Simulation summary

binary-encounter-Bethe (BEB) theory on G0W0 levels//ωB97X-D3(BJ) run on gaseous BFI, name: fluoroiodoboron (remark: this method missed its lab check) finished: peak total electron-impact ionization cross section = 8.07 Å²
binary-encounter-Bethe (BEB) theory on G0W0 levels//ωB97X-D3(BJ) run on gaseous Ta(NH2)3, name: triamidotantalum (remark: not checked against measurements) finished: peak total electron-impact ionization cross section = 15.9 Å², electron energy at the peak of the ionization cross section = 64 eV
binary-encounter-Bethe (BEB) theory on G0W0 levels//ωB97X-D3(BJ) run on gaseous Ni(OH)(dmamp), name: (1-dimethylamino-2-methyl-2-propoxo)(hydroxo)nickel (remark: not checked against measurements) finished: peak total electron-impact ionization cross section = 26.2 Å², electron energy at the peak of the ionization cross section = 86 eV
binary-encounter-Bethe (BEB) theory on Hartree-Fock orbitals with an ωB97M-V threshold run on gaseous GaMe2Br, name: bromodimethylgallium (remark: this method missed its lab check) finished: peak total electron-impact ionization cross section = 12.8 Å²